{"formula": "the aqueous cleavage of the Ti-N bond of Ti(OH)3-NHTi(OH)3 (a cluster model of the oxidised surface of a nitride of Ti) by water (helped by NH3)", "case": "3 further explicit waters, etchant at 1 mol/L, hydrolysis", "xc": "ωB97M-V/SMD//B3LYP-D4", "remark": "this method missed its lab check; the metal has fewer neighbors than in many solids, so may react far more easily than its film; the metal may hold too few waters; ωB97M-V's barriers on metals are below measured ones; forms with a further bridge, which can be much lower, were left out", "gas-phase ΔEel part of the activation Gibbs energy at 25 °C [kJ mol⁻¹]": 70.7, "continuum solvation contribution to the Gibbs energy of activation at 25 °C [kJ mol⁻¹]": -30.9, "ZPE contribution to ΔG‡ at 25 °C [kJ mol⁻¹]": -11.8, "thermal enthalpy term ΔH‡_therm of the Gibbs energy of activation at 25 °C [kJ mol⁻¹]": 1.3, "activation entropy term −TΔS‡ at 25 °C [kJ mol⁻¹]": -0.9}
{"formula": "hydrolysis of the In–N bond in the InN cluster model InCl2(H2O)-NH2 by H2O in aqueous solution", "case": "3 further explicit waters, in pure water, hydrolysis", "xc": "ωB97M-V/SMD//B3LYP-D4", "remark": "this method missed its lab check; the metal has fewer neighbors than in many solids, so may react far more easily than its film; the metal may hold too few waters; ωB97M-V's barriers on metals are below measured ones", "gas-phase ΔEel part of the activation Gibbs energy at 25 °C [kJ mol⁻¹]": 41.8, "continuum solvation contribution to the Gibbs energy of activation at 25 °C [kJ mol⁻¹]": 13.9, "ZPE contribution to ΔG‡ at 25 °C [kJ mol⁻¹]": -3.5, "thermal enthalpy term ΔH‡_therm of the Gibbs energy of activation at 25 °C [kJ mol⁻¹]": -0.6, "activation entropy term −TΔS‡ at 25 °C [kJ mol⁻¹]": 1.3}
{"formula": "aqueous cleavage of the Zn-O bond of Zn(OH)(H2O)2-OZn(OH)(H2O)2 (a cluster model of an oxide of In, Ga, Zn or Sn, such as IGZO or ITO) by F⁻", "case": "3 further explicit waters, etchant at 1 mol/L, a path on which the metal first binds the new group", "xc": "ωB97M-V/SMD//B3LYP-D4", "remark": "this method missed its lab check; the metal has fewer neighbors than in many solids, so may react far more easily than its film; the metal may hold too few waters; ωB97M-V's barriers on metals are below measured ones; forms with a further bridge, which can be much lower, were left out", "gas-phase ΔEel part of the activation Gibbs energy at 25 °C [kJ mol⁻¹]": 71.9, "continuum solvation contribution to the Gibbs energy of activation at 25 °C [kJ mol⁻¹]": -28.2, "ZPE contribution to ΔG‡ at 25 °C [kJ mol⁻¹]": -10.8, "thermal enthalpy term ΔH‡_therm of the Gibbs energy of activation at 25 °C [kJ mol⁻¹]": 1.3, "activation entropy term −TΔS‡ at 25 °C [kJ mol⁻¹]": -3.5}
{"formula": "Si–O bond cleavage in Si(OSiH3)3-OH (a cluster model of SiO2) by F⁻ in aqueous solution", "case": "3 further explicit waters, etchant at 1 mol/L, associative path", "xc": "ωB97M-V/SMD//B3LYP-D4", "remark": "this method missed its lab check", "gas-phase ΔEel part of the activation Gibbs energy at 25 °C [kJ mol⁻¹]": -37.5, "continuum solvation contribution to the Gibbs energy of activation at 25 °C [kJ mol⁻¹]": 62.6, "ZPE contribution to ΔG‡ at 25 °C [kJ mol⁻¹]": -0.2, "thermal enthalpy term ΔH‡_therm of the Gibbs energy of activation at 25 °C [kJ mol⁻¹]": -4.2, "activation entropy term −TΔS‡ at 25 °C [kJ mol⁻¹]": 69.5}
{"formula": "wet-etch step in which H2SO4 in water breaks the Al-N bond of the AlN cluster model Al(OH)2(H2O)-NHAl(OH)2(H2O)", "case": "3 further explicit waters, etchant at 1 mol/L, its parts already together, a path on which the metal first binds the new group", "xc": "ωB97M-V/SMD//B3LYP-D4", "remark": "this method missed its lab check; the metal has fewer neighbors than in many solids, so may react far more easily than its film; the metal may hold too few waters; ωB97M-V's barriers on metals are below measured ones; forms with a further bridge, which can be much lower, were left out", "gas-phase ΔEel part of the activation Gibbs energy at 25 °C [kJ mol⁻¹]": 66.8, "continuum solvation contribution to the Gibbs energy of activation at 25 °C [kJ mol⁻¹]": 44.0, "ZPE contribution to ΔG‡ at 25 °C [kJ mol⁻¹]": -14.9, "thermal enthalpy term ΔH‡_therm of the Gibbs energy of activation at 25 °C [kJ mol⁻¹]": 3.4, "activation entropy term −TΔS‡ at 25 °C [kJ mol⁻¹]": -8.8}
{"formula": "attack of HF2⁻, accompanied by NH4⁺, that cleaves the Si–O bond of Si(OSiH3)3-OH (a molecular model of SiO2) in water", "case": "3 further explicit waters, etchant at 1 mol/L, its parts already together, associative path", "xc": "ωB97M-V/SMD//B3LYP-D4", "remark": "this method missed its lab check", "gas-phase ΔEel part of the activation Gibbs energy at 25 °C [kJ mol⁻¹]": -32.9, "continuum solvation contribution to the Gibbs energy of activation at 25 °C [kJ mol⁻¹]": 10.4, "ZPE contribution to ΔG‡ at 25 °C [kJ mol⁻¹]": 12.5, "thermal enthalpy term ΔH‡_therm of the Gibbs energy of activation at 25 °C [kJ mol⁻¹]": -2.7, "activation entropy term −TΔS‡ at 25 °C [kJ mol⁻¹]": 61.9}
{"formula": "OH⁻-induced splitting of GeF3-SiH3 (SiGe model cluster) at its Ge–Si bond under aqueous conditions", "case": "3 further explicit waters, etchant at 1 mol/L, associative path", "xc": "ωB97M-V/SMD//B3LYP-D4", "remark": "this method missed its lab check; ωB97M-V's barriers for Ge and SiGe are far above those from measured etch rates", "gas-phase ΔEel part of the activation Gibbs energy at 25 °C [kJ mol⁻¹]": 172.7, "continuum solvation contribution to the Gibbs energy of activation at 25 °C [kJ mol⁻¹]": -9.5, "ZPE contribution to ΔG‡ at 25 °C [kJ mol⁻¹]": -12.3, "thermal enthalpy term ΔH‡_therm of the Gibbs energy of activation at 25 °C [kJ mol⁻¹]": -3.2, "activation entropy term −TΔS‡ at 25 °C [kJ mol⁻¹]": 6.4}
{"formula": "the aqueous cleavage of the B-O bond of B(OH)2-OPO(OH)2 (a cluster model of borophosphosilicate glass) by water (helped by H3PO4)", "case": "3 further explicit waters, etchant at 1 mol/L, associative path", "xc": "ωB97M-V/SMD//B3LYP-D4", "remark": "this method missed its lab check", "gas-phase ΔEel part of the activation Gibbs energy at 25 °C [kJ mol⁻¹]": 69.2, "continuum solvation contribution to the Gibbs energy of activation at 25 °C [kJ mol⁻¹]": -40.2, "ZPE contribution to ΔG‡ at 25 °C [kJ mol⁻¹]": -0.6, "thermal enthalpy term ΔH‡_therm of the Gibbs energy of activation at 25 °C [kJ mol⁻¹]": -3.1, "activation entropy term −TΔS‡ at 25 °C [kJ mol⁻¹]": 6.4}
{"formula": "Si–Si bond cleavage in the silicon cluster model Si(SiH3)(OH)2-SiH3 by HF with HCl in aqueous solution", "case": "3 further explicit waters, etchant at 1 mol/L, its parts already together, associative path", "xc": "ωB97M-V/SMD//B3LYP-D4", "remark": "this method missed its lab check", "gas-phase ΔEel part of the activation Gibbs energy at 25 °C [kJ mol⁻¹]": 61.0, "continuum solvation contribution to the Gibbs energy of activation at 25 °C [kJ mol⁻¹]": -49.4, "ZPE contribution to ΔG‡ at 25 °C [kJ mol⁻¹]": 17.2, "thermal enthalpy term ΔH‡_therm of the Gibbs energy of activation at 25 °C [kJ mol⁻¹]": -1.8, "activation entropy term −TΔS‡ at 25 °C [kJ mol⁻¹]": 57.7}
{"formula": "HF-induced Ge–H bond breaking in the SiGe model cluster Ge(SiH3)2(OH)–H in water", "case": "3 further explicit waters, etchant at 1 mol/L, associative path", "xc": "ωB97M-V/SMD//B3LYP-D4", "remark": "this method missed its lab check; ωB97M-V's barriers for Ge and SiGe are far above those from measured etch rates", "gas-phase ΔEel part of the activation Gibbs energy at 25 °C [kJ mol⁻¹]": 115.2, "continuum solvation contribution to the Gibbs energy of activation at 25 °C [kJ mol⁻¹]": -35.0, "ZPE contribution to ΔG‡ at 25 °C [kJ mol⁻¹]": -5.6, "thermal enthalpy term ΔH‡_therm of the Gibbs energy of activation at 25 °C [kJ mol⁻¹]": -0.1, "activation entropy term −TΔS‡ at 25 °C [kJ mol⁻¹]": 51.3}
{"formula": "Si–Ge bond cleavage in SiH2F-GeH3 (a cluster model of SiGe) by F⁻ in aqueous solution", "case": "3 further explicit waters, etchant at 1 mol/L, associative path", "xc": "ωB97M-V/SMD//B3LYP-D4", "remark": "this method missed its lab check; ωB97M-V's barriers for Ge and SiGe are far above those from measured etch rates", "gas-phase ΔEel part of the activation Gibbs energy at 25 °C [kJ mol⁻¹]": 60.2, "continuum solvation contribution to the Gibbs energy of activation at 25 °C [kJ mol⁻¹]": -15.7, "ZPE contribution to ΔG‡ at 25 °C [kJ mol⁻¹]": -0.8, "thermal enthalpy term ΔH‡_therm of the Gibbs energy of activation at 25 °C [kJ mol⁻¹]": -3.3, "activation entropy term −TΔS‡ at 25 °C [kJ mol⁻¹]": 6.9}
{"formula": "oxidation of the SiGe model compound Si(GeH3)(SiH3)(OH)–H at the Si–H bond with HO2⁻ in aqueous solution", "case": "3 further explicit waters, etchant at 1 mol/L, multistep oxidation", "xc": "ωB97M-V/SMD//B3LYP-D4", "remark": "this method missed its lab check", "gas-phase ΔEel part of the activation Gibbs energy at 25 °C [kJ mol⁻¹]": 32.7, "continuum solvation contribution to the Gibbs energy of activation at 25 °C [kJ mol⁻¹]": 28.4, "ZPE contribution to ΔG‡ at 25 °C [kJ mol⁻¹]": -3.8, "thermal enthalpy term ΔH‡_therm of the Gibbs energy of activation at 25 °C [kJ mol⁻¹]": -3.1, "activation entropy term −TΔS‡ at 25 °C [kJ mol⁻¹]": 9.6}
{"formula": "aqueous oxidation of the Si-Si bond of SiH(GeH3)2-SiH3 (a cluster model of SiGe) by HO2⁻", "case": "3 further explicit waters, etchant at 1 mol/L, multistep oxidation", "xc": "ωB97M-V/SMD//B3LYP-D4", "remark": "this method missed its lab check", "gas-phase ΔEel part of the activation Gibbs energy at 25 °C [kJ mol⁻¹]": -85.3, "continuum solvation contribution to the Gibbs energy of activation at 25 °C [kJ mol⁻¹]": 78.5, "ZPE contribution to ΔG‡ at 25 °C [kJ mol⁻¹]": 6.8, "thermal enthalpy term ΔH‡_therm of the Gibbs energy of activation at 25 °C [kJ mol⁻¹]": 0.0, "activation entropy term −TΔS‡ at 25 °C [kJ mol⁻¹]": 55.6}
{"formula": "the aqueous cleavage of the Si-N bond of SiH-NH at a corner of the cage Si4(NH)6, whose other corners bear H (a cluster model of silicon nitride) by OH⁻", "case": "3 further explicit waters, etchant at 1 mol/L, associative path", "xc": "ωB97M-V/SMD//B3LYP-D4", "remark": "this method missed its lab check; ωB97M-V's Si-N barriers are far below those from measured etch rates", "gas-phase ΔEel part of the activation Gibbs energy at 25 °C [kJ mol⁻¹]": -89.3, "continuum solvation contribution to the Gibbs energy of activation at 25 °C [kJ mol⁻¹]": 58.4, "ZPE contribution to ΔG‡ at 25 °C [kJ mol⁻¹]": 16.8, "thermal enthalpy term ΔH‡_therm of the Gibbs energy of activation at 25 °C [kJ mol⁻¹]": -4.1, "activation entropy term −TΔS‡ at 25 °C [kJ mol⁻¹]": 63.3}
{"formula": "the aqueous cleavage of the Ge-Si bond of Ge(SiH3)(OH)2-SiH3 (a cluster model of SiGe) by two HF", "case": "3 further explicit waters, etchant at 1 mol/L, its parts already together, direct path with no adduct", "xc": "ωB97M-V/SMD//B3LYP-D4", "remark": "this method missed its lab check; ωB97M-V's barriers for Ge and SiGe are far above those from measured etch rates", "gas-phase ΔEel part of the activation Gibbs energy at 25 °C [kJ mol⁻¹]": 97.9, "continuum solvation contribution to the Gibbs energy of activation at 25 °C [kJ mol⁻¹]": -5.9, "ZPE contribution to ΔG‡ at 25 °C [kJ mol⁻¹]": 3.0, "thermal enthalpy term ΔH‡_therm of the Gibbs energy of activation at 25 °C [kJ mol⁻¹]": -2.5, "activation entropy term −TΔS‡ at 25 °C [kJ mol⁻¹]": 59.2}
{"formula": "the aqueous cleavage of the Si-C bond of Si(OH)F2-CH2SiH3 (a cluster model of SiC or SiCO) by HF", "case": "3 further explicit waters, etchant at 1 mol/L, associative path", "xc": "ωB97M-V/SMD//B3LYP-D4", "remark": "this method missed its lab check", "gas-phase ΔEel part of the activation Gibbs energy at 25 °C [kJ mol⁻¹]": 140.7, "continuum solvation contribution to the Gibbs energy of activation at 25 °C [kJ mol⁻¹]": -44.7, "ZPE contribution to ΔG‡ at 25 °C [kJ mol⁻¹]": 0.0, "thermal enthalpy term ΔH‡_therm of the Gibbs energy of activation at 25 °C [kJ mol⁻¹]": 0.3, "activation entropy term −TΔS‡ at 25 °C [kJ mol⁻¹]": 50.0}